ordered Ga0.25Al0.75N (Cm), electron transport by HSE06 + SOC → thermopower at 300 K for a doping level of 1e+18 cm⁻³ -332 μV K⁻¹, thermopower at 300 K for a doping level of 1e+19 cm⁻³ -151 μV K⁻¹, thermopower at 300 K for a doping level of 1e+20 cm⁻³ -41 μV K⁻¹
Ti2Ca3O7 (Imm2) by r2SCAN meta-GGA → largest squared electromechanical coupling factor for thickness-shear vibration 25.2 %, maximum effective transverse piezoelectric coefficient e_31,f 4.43 C m⁻², energy-harvesting figure of merit FOM_max 24.3 GPa
Ag3P11 (Cm) by r2SCAN meta-GGA → root-mean-square displacement of Ag along one axis at 0 K 0.047 angstrom, root-mean-square displacement of P along one axis at 0 K 0.049 angstrom
pyrite-type PbO2 (Pa-3), hole carriers by r2SCAN + SOC (remark: The undoped crystal's own electrons and holes change the coefficient by 10 μV/K or more up to 10²¹ per cm³ at 300 K, up to 10²¹ at 600 K and up to 10²¹ at 900 K, and the second set's often at heavier doping and lower temperature too. Those values, of which some even have their sign reversed, hang on the overlap, and on giving electrons and holes the same relaxation time. r2SCAN can close a real gap. HSE06 gives these bands no gap) → thermopower at 600 K for a doping level of 1e+18 cm⁻³ -22 μV K⁻¹, thermopower at 600 K for a doping level of 1e+19 cm⁻³ -19 μV K⁻¹, thermopower at 600 K for a doping level of 1e+20 cm⁻³ 12 μV K⁻¹, thermopower at 600 K for a doping level of 1e+21 cm⁻³ 150 μV K⁻¹
MoTaMg2O6 (R3), at a temperature of 600 K by r2SCAN+U → single-grain lattice thermal conductivity κ_l (a axis, 100 nm grain) 3.1 W/(m·K), lattice thermal conductivity along the b axis within a single 100 nm grain 3.1 W/(m·K), c-axis lattice thermal conductivity of a single 100 nm grain 3.2 W/(m·K)
HfCrAgS4 (Cm) by r2SCAN meta-GGA → √⟨u_a²⟩ of Ag at 298 K 0.154 angstrom, square root of the b-axis mean-square displacement of Ag at 298 K 0.291 angstrom, u_rms of Ag along c at 298 K 0.184 angstrom, √⟨u_a²⟩ of Cr at 298 K 0.094 angstrom, square root of the b-axis mean-square displacement of Cr at 298 K 0.081 angstrom, u_rms of Cr along c at 298 K 0.083 angstrom
C6H4Cl2N2NiS (Pmma) by r2SCAN+rVV10 → average phonon frequency of the Ni atoms 188 cm⁻¹, average phonon frequency of the C atoms 863 cm⁻¹, average phonon frequency of the N atoms 684 cm⁻¹, average phonon frequency of the H atoms 1652 cm⁻¹, average phonon frequency of the S atoms 361 cm⁻¹, average phonon frequency of the Cl atoms 180 cm⁻¹
2H-MoS2 (P63/mmc) by r2SCAN+rVV10 and r2SCAN → Frohlich coupling strength for holes 0.009, E_b (hole polaron) 0.42 meV, hole polaron effective mass 0.77 m0, average energy of the polar longitudinal-optic modes 49 meV